Computed values

At the PBEsol level, Al3Sb2As in Cmcm (+1.2% [001] uniaxial strain) shows a DOS within ~0.4 eV of EF of 0.367 states/eV per atom, an E_strain of 0.851 meV/atom and a uniaxial stress (tension positive) of 1.036 GPa. At the PET-OMAD-S (machine-learned potential) level, Mg4Rh2PtAu in R-3m shows a bulk modulus B of 118 GPa. According to r²SCAN, Co2Ru4Ni6Cu3 in C2/m (-1.5% uniaxial strain along [010]) has a DOS within ~0.4 eV of EF of 0.931 states/eV per atom, a spin polarization near EF of -29.65 % and a maximum atom-resolved spin moment of 1.672 Bohr magnetons. At the PET-OMat-S (machine-learned potential) level, Mo2AlN in P63/mmc shows a volume of 12.9 Å³/atom.